orthorhombic BaZnBr4 (space group No. 52)
functional: r2SCAN+U, scaled to measurement
r²SCAN+U emission energy Eem of Mn²⁺: 2.34 eV

β-Zn2P2O7 (space group C2/m)
functional: r2SCAN+U, scaled to measurement
r²SCAN+U emission energy Eem of Mn²⁺: 1.78 eV

trigonal CaMg2F6 (space group No. 162), ion: Mn2+, site: Ca
functional: r2SCAN+U, scaled to measurement
r²SCAN+U emission energy Eem of Mn²⁺: 2.42 eV

orthorhombic MgInCl3 (space group No. 62)
functional: r2SCAN+U, scaled to measurement
r²SCAN+U emission energy Eem of Mn²⁺: 1.78 eV

tetragonal CdSO4 (space group No. 121)
functional: r2SCAN+U, scaled to measurement
r²SCAN+U emission energy Eem of Mn²⁺: 2.40 eV

rhombohedral CaSn(BO3)2 (space group No. 148)
functional: r2SCAN+U, scaled to measurement
r²SCAN+U emission energy Eem of Mn²⁺: 2.30 eV

orthorhombic Cd2SbO2(PO4) (space group No. 36), ion: Mn2+
functional: r2SCAN+U, scaled to measurement
r²SCAN+U emission energy Eem of Mn²⁺: 1.77 eV

SrZnF4 (space group I41/a)
functional: r2SCAN+U, scaled to measurement
r²SCAN+U emission energy Eem of Mn²⁺: 2.16 eV

monoclinic Li2MgGeO4 (space group No. 7)
functional: r2SCAN+U, scaled to measurement
r²SCAN+U emission energy Eem of Mn²⁺: 2.31 eV

trigonal Mg2ZnCl6 (space group No. 162)
functional: r2SCAN+U, scaled to measurement
r²SCAN+U emission energy Eem of Mn²⁺: 1.88 eV

ZnSnF6 (space group R-3), ion: Mn2+
functional: r2SCAN+U, scaled to measurement
r²SCAN+U emission energy Eem of Mn²⁺: 2.28 eV

orthorhombic Li2CaMgF6 (space group No. 45)
functional: r2SCAN+U, scaled to measurement
r²SCAN+U emission energy Eem of Mn²⁺: 2.26 eV

Cs2Mg2Mo3O12 (space group P213)
functional: r2SCAN+U, scaled to measurement
r²SCAN+U emission energy Eem of Mn²⁺: 1.63 eV

monoclinic Mg(HSeO3)2 (space group No. 14)
functional: r2SCAN+U, scaled to measurement
r²SCAN+U emission energy Eem of Mn²⁺: 1.66 eV